First-principles data

Calculations on a substitutional Rh impurity at the Pt site (Rh(Pt)) (next to 10 Pt and 2 Ru) in RuPt8 in No. 139 (1 out of 24) with r2SCAN meta-GGA yield a density of states within about 0.4 eV of the Fermi energy of 1.471 states/eV per atom. With r2SCAN+D3(BJ)-ATM, we obtain for a neutral missing O atom (v(O)) (site 3 of 8) in SrCa3Sn4O12 in No. 6 (40-atom supercell, elemental reference states) a defect formation energy of 4.9 eV.